Calculated properties

Compound  System  Theory  Mean Bader charge before modification of surface Ge bonded to 1 Cl of the added atoms [e]  Mean Bader charge of surface Ge bonded to 1 added Cl, after modification [e]  Mean d(Ge–Ge) of intact back bonds, pre-modification, surface Ge receiving 1 added Cl [Å]  Mean bond distance from surface Ge carrying 1 added Cl to its back-bonded Ge neighbours, intact bonds, after modification [Å]
(2×1)-reconstructed Ge(100) with one H on every dimer atom after H→Cl exchange of 0.8 per nm²  surface unit cell of 1.28 nm²  r2SCAN+rVV10  0.31  0.46  2.463  2.468